DFT results

LDA predicts that spinel CoNi2O4 in Fd-3m (remark: doubtful) has a net magnetic moment of 0.14 μB/atom.
PBEsol gives Ti3Nb2Cr3N8 in Pm, no. 6 ((010)-plane biaxial strain: +3.6%) a net magnetic moment of 0.40 μB/atom.
LDA gives Zr2VSnSe8 in P-3m1, no. 164 a net magnetic moment of 0.00 μB/atom.
PW91 predicts that Nd2CuO4 in I4/mmm, no. 139 has a net magnetic moment of 0.82 μB/atom.